Simulation summary

crystal  system  functional  remark  median of E_TS − E_gas for permeation over 5 cells (TS: highest point of the easiest path through the glass, gas: free-gas reference state) [eV]  5-cell median of the bottleneck energy on the easiest diffusion path through the glass, relative to the most stable site [eV]
amorphous ZrSiO4  one triplet O2 molecule  r2SCAN on r2SCAN+rVV10 geometries  not checked against measurements; a learned potential made the glass; the search can miss sites where the gas takes an electron or reacts; in some cells a lower path may be missing  2.31  1.93